Calculated properties

DFT (PBEsol) run on CuAl7 (P1), neutral C interstitial, 32-atom cell finished: DOS near E_F (about ±0.4 eV) = 0.368 states/eV per atom
HSE06 hybrid DFT run on PtNi2Si3 (R3m, rhombohedral), (11-20) surface plane, 3.7 Å thick film finished: theoretical band gap = 0.00 eV
DFT (PBEsol) run on Cd4ZnS5 (R3m), (11-20) surface, 8.1 Å film finished: valence band maximum below the vacuum level = 6.02 eV
SevenNet-0 (machine-learned potential) run on LaY2ScO6 (Cm, monoclinic) (remark: without LO-TO splitting) finished: highest-frequency Γ mode without LO–TO splitting = 591 cm⁻¹
DFT (PBEsol) run on Pb3Ti2SnO9 (Cm) (remark: doubtful) finished: electron effective mass = 1.38 m_0
DFT-LDA run on Cu2SnTe3 (Imm2), Pb substituting for Cu, 1 in 10 finished: DOS near E_F (about ±0.4 eV) = 0.304 states/eV per atom
HSE06 hybrid DFT run on Pt3Zn2 (P4/mmm, tetragonal) finished: DOS near E_F (about ±0.2 eV) = 0.297 states/eV per atom
DFT (PBEsol) run on HfGe2 (Cmcm), (100) surface, 7.6 Å film finished: theoretical band gap = 0.00 eV [observed: bulk HfGe2 (Cmcm): band gap = 0 eV (a metal, no gap)]
RPA@r²SCAN run on TiSi3O8 (Immm) finished: mixing energy relative to TiO2 and SiO2 in the P42/mnm structure = 83.25 meV per atom
r2SCAN meta-GGA run on Ti12AgIn3 (P4/mmm, tetragonal), Cd-for-In substitution (Cd_In) (site 2 of 2), 1 out of 6 finished: DOS near E_F (about ±0.4 eV) = 1.255 states/eV per atom
DFT-LDA run on UCuGe (P-6m2, hexagonal), (11-20) surface plane, 4.1 Å thick film finished: theoretical band gap = 0.00 eV
HSE06 hybrid DFT run on Cd3ZnS4 (P-4m2), Hg substituting for Cd (site 2 of 2), 1 in 12 finished: theoretical largest energy gap near the Fermi level = 2.120 eV, theoretical HOMO-LUMO gap = 2.120 eV